Computed values

We ran WC on Sr3ZrTi2O9 (space group P-3m1) (+2.25% shear strain between [11-20] and [0001]) and found that its electron effective mass m* is 0.57 m_e.

When InBNAs (space group P-6m2, no. 187) is calculated with PBE+D3(BJ), the electron effective mass m* is 0.18 m_e.

We ran GGA-PBEsol on cubic perovskite rubidium trifluoromanganate (-1% biaxial strain in the (001) plane) and found that its electron effective mass m* is 0.47 m_e.

When TiSiC2 (space group P-4m2, no. 115) is calculated with GGA-PBE, the electron effective mass m* is 0.51 m_e.

When Al3BN4 (space group P-43m, no. 215) (+3.6% biaxial strain in the (001) plane) is calculated with GGA-PBE, the electron effective mass m* is 0.51 m_e.

We ran GGA-PBEsol on NaLiH2 (space group P4/mmm, no. 123) (-1% biaxial strain in the (001) plane) (remark: doubtful) and found that its electron effective mass m* is 0.45 m_e.

We ran GGA-PBEsol on CaPbTi2O6 (space group P4mm) and found that its electron effective mass m* is 0.70 m_e.

When InGaAlN3 (space group P3m1, no. 156) (-2.25% biaxial strain in the (0001) plane) is calculated with GGA-PBE, the electron effective mass m* is 0.13 m_e.